Calculated properties

crystal, case, theory, remark, "log10 of the net rate per site in s⁻¹, ignoring competing reactions (150 °C)", "log10 of the net rate per site in s⁻¹, ignoring competing reactions (250 °C)", "log10 of the net rate per site in s⁻¹, ignoring competing reactions (350 °C)"
OH-terminated amorphous SiO₂ (4.1 OH nm⁻²), "reaction O-[C3H9Si]* + AlMe3 → O-AlMe2* + [C3H9Si]Me (AlMe3 = trimethylaluminium) at a full inhibitor layer of (dimethylamino)trimethylsilane (bound by SiMe3(NMe2) + H* → SiC3H9* + C2H7N; 2.8 per nm²), A = 1.45 nm², P = 10 Pa", transition-state theory on optB88-vdW//r2SCAN+rVV10, not checked against measurements; one patch of a glass that a learned potential made; the slab has a lower form; with estimated vibrations, -16.6, -14.1, -12.3